DFT results

AM05+U run on Ti4S3O3 [C2] (remark: doubtful: it includes the strain energy of another functional's geometry) finished: ΔE_mix vs. Immm Ti2O3 and Immm Ti2S3 = 109.8 meV atom⁻¹